Calculated properties

PBEsol on r2SCAN geometries run on hexagonal vanadium aluminum carbide V2AlC (space group #194), vacancy-mediated W diffusion, on the Al sublattice, in a pair with one Al vacancy (remark: the same calculation in r2SCAN missed its lab check) finished: activation energy of diffusion at a fixed vacancy concentration = 1.39 eV
PBEsol on r2SCAN geometries run on tetragonal molybdenum silicide MoSi2 (space group #139), vacancy-mediated Rh diffusion, on the Mo sublattice, in a pair with one Mo vacancy (remark: the same calculation in r2SCAN missed its lab check; may not be converged with the cell's size; an upper bound) finished: activation energy of diffusion at a fixed vacancy concentration = 5.82 eV
r²SCAN run on cubic PtAl2 intermetallic (space group #225), vacancy-mediated Au diffusion, on the Al sublattice, in a pair with one Al vacancy (remark: this method missed its lab check; an upper bound) finished: activation energy of diffusion at a fixed vacancy concentration = 0.85 eV
optB86b-vdW on r2SCAN geometries run on cubic Mo3Al intermetallic (space group #223), vacancy-mediated Nb diffusion, on the Mo sublattice, in a pair with one Mo vacancy (remark: the same calculation in r2SCAN missed its lab check; an upper bound) finished: activation energy of diffusion at a fixed vacancy concentration = 3.31 eV
optB86b-vdW on r2SCAN geometries run on tetragonal titanium tantalum nitride TiTaN2 (space group #141), vacancy-mediated Ag diffusion, ordered alloy, substitutional on the N site, paired with a N vacancy (remark: the same calculation in r2SCAN missed its lab check) finished: activation energy of diffusion at a fixed vacancy concentration = 2.25 eV
RPBE on r2SCAN geometries run on trigonal tantalum carbide Ta2C (space group #164), vacancy-mediated Ca diffusion, on the Ta sublattice, in a pair with one Ta vacancy (remark: the same calculation in r2SCAN missed its lab check) finished: activation energy of diffusion at a fixed vacancy concentration = 2.75 eV
PBEsol on r2SCAN geometries run on ScAl (space group Pm-3m), Ru migration by the vacancy mechanism, on Al's site, paired with a vacancy of Al (remark: the same calculation in r2SCAN missed its lab check; the whole cell distorts, so it may depend on the cell's size; an upper bound) finished: activation energy of diffusion at a fixed vacancy concentration = 2.61 eV
PBEsol on r2SCAN geometries run on cubic ruthenium silicide RuSi (space group #221), vacancy-mediated Ti diffusion, on the Ru sublattice, in a pair with one Ru vacancy (remark: the same calculation in r2SCAN missed its lab check; an upper bound; sensitive to the numerical settings) finished: activation energy of diffusion at a fixed vacancy concentration = 3.51 eV